Simulation summary

* KY2CuS4 [Cmcm]: r²SCAN+rVV10 heat of formation -2.0 eV/atom
* Au3Ag2In2Sb3 [C2/m]: PET-OMat-S (machine-learned potential) heat of formation 0.0 eV/atom